- β-bismuth ferrite (Pnma): r²SCAN+U density ρ 8.64 g cm⁻³, signed distance to the hull of all other phases (positive above) 23 meV/atom; vs experimental value: BiFeO3 (R3c): density = 8.4 g/cm³
- Ag3ScO3 (P-3m1): r2SCAN density ρ 6.47 g cm⁻³, signed distance to the hull of all other phases (positive above) 39 meV/atom, E_coh 4.47 eV per atom
- Zn2OSe (P4/nmm): r²SCAN+rVV10 density ρ 5.16 g cm⁻³, signed distance to the hull of all other phases (positive above) 312 meV/atom, E_coh 3.16 eV per atom
- NbMoMn3P5 (Pmc2_1): r²SCAN+rVV10 density ρ 5.83 g cm⁻³, signed distance to the hull of all other phases (positive above) 51 meV/atom, E_coh 4.77 eV per atom, DOS at E_F 0.43 per eV per atom
- Ba3ZnP3 (P1), NSP calculation: r2SCAN density ρ 4.68 g cm⁻³, E_coh 3.57 eV per atom, DOS at E_F 0.195 per eV per atom
- In2B (P-1): PBEsol density ρ 6.32 g cm⁻³, DOS at E_F 0.15 per eV per atom
- FeScAlCrTe6 (P21/m): r²SCAN+rVV10 density ρ 5.35 g cm⁻³, signed distance to the hull of all other phases (positive above) 80 meV/atom, E_coh 3.72 eV per atom
- CuMoO3 (C2/c): r²SCAN+rVV10 density ρ 5.95 g cm⁻³, signed distance to the hull of all other phases (positive above) 53 meV/atom, E_coh 5.36 eV per atom